Computed values

HSE06 + one-dimensional multiphonon theory run on α-Al2O3 (space group #167), Cu at an interstitial site, N↑ − N↓ equivalent to 1 μB at q = 0 and 0 μB at q = -1, higher-lying local minimum at q = -1 (remark: one charge is never the lowest (negative U); such values missed their lab check badly, and real capture can be far faster) finished: direct NMP electron capture cross section, 300 K, charge state 0 = 2.7e-14 cm², direct NMP electron capture cross section, 150 K, charge state 0 = 2.4e-14 cm², direct NMP electron capture cross section, 450 K, charge state 0 = 3.1e-14 cm², direct multiphonon rate coefficient for electron capture at T = 300 K into the defect with initial charge q = 0 = 5.2e-07 cm³/s, activation energy of the electron capture cross-section near 300 K, charge state 0 = 0.01 eV
HSE06 + one-dimensional multiphonon theory run on wurtzite AlN, substitutional Sb on the N site, total magnetization (μB): 2 for q = +2, 1 for q = +1 (remark: the spin is unsure; from an extrapolated curve; other routes probably dominate; such values missed their lab check badly, and real capture can be far faster) finished: hole capture cross-section σp at 300 K via direct multiphonon emission, defect charge q = +1 before capture = 8.8e-23 cm², hole capture cross-section σp at 150 K via direct multiphonon emission, defect charge q = +1 before capture = 7.3e-24 cm², hole capture cross-section σp at 450 K via direct multiphonon emission, defect charge q = +1 before capture = 3.8e-22 cm², direct multiphonon rate coefficient for hole capture at T = 300 K into the defect with initial charge q = +1 = 8.2e-16 cm³/s, thermal activation energy of σp near 300 K, hole capture by the defect in charge state +1 = 0.09 eV
HSE06 + one-dimensional multiphonon theory run on wurtzite GaN, substitutional Mn on the Ga site complexed with substitutional Sn on the Ga site, total magnetization (μB): 3 for q = +2, 4 for q = +1 (remark: the pair isn't bound at some charges; such values missed their lab check badly, and real capture can be far faster) finished: hole capture cross-section σp at 300 K via direct multiphonon emission, defect charge q = +1 before capture = 1.1e-16 cm², hole capture cross-section σp at 150 K via direct multiphonon emission, defect charge q = +1 before capture = 2.7e-17 cm², hole capture cross-section σp at 450 K via direct multiphonon emission, defect charge q = +1 before capture = 2e-16 cm², direct multiphonon rate coefficient for hole capture at T = 300 K into the defect with initial charge q = +1 = 1.1e-09 cm³/s, thermal activation energy of σp near 300 K, hole capture by the defect in charge state +1 = 0.04 eV
HISS + one-dimensional multiphonon theory with HSE06 coupling run on InGaZnO4 (space group P2/m), N on O's site next to Si on Ga's site, with its cations ordered, on the O site with 2 Ga + 2 Zn neighbours at a mean 2.03 Å, net spin 1 μB at charge +1 and 0 μB at charge 0 (remark: such values missed their lab check badly, and real capture can be far faster) finished: direct NMP electron capture cross section, 300 K, charge state +1 = 3.3e-15 cm², hole capture cross-section σp at 300 K via direct multiphonon emission, defect charge q = 0 before capture = 2.3e-16 cm²
HSE06 + one-dimensional multiphonon theory run on α-quartz SiO2 (space group #154), substitutional Zr on the Si site complexed with substitutional Zr on the Si site, N↑ − N↓ equivalent to 0 μB at q = 0 and 1 μB at q = -1, higher-lying local minimum at q = 0 (remark: the same atoms are lower as another defect; the pair isn't bound at some charges; such values missed their lab check badly, and real capture can be far faster) finished: direct NMP electron capture cross section, 300 K, charge state 0 = 6.7e-16 cm², direct NMP electron capture cross section, 150 K, charge state 0 = 6.6e-17 cm², direct NMP electron capture cross section, 450 K, charge state 0 = 1.8e-15 cm², direct multiphonon rate coefficient for electron capture at T = 300 K into the defect with initial charge q = 0 = 1.1e-08 cm³/s, activation energy of the electron capture cross-section near 300 K, charge state 0 = 0.07 eV
DD-r²SCAN + one-dimensional multiphonon theory with HSE06 coupling run on 4H-SiC, substitutional Ru on the Si site, at a hexagonal (h) Si lattice site, total spin moment 0 μB in the 0 charge state and 1 μB in the -1 charge state (remark: such values missed their lab check badly, and real capture can be far faster) finished: direct NMP electron capture cross section, 300 K, charge state 0 = 1.8e-15 cm²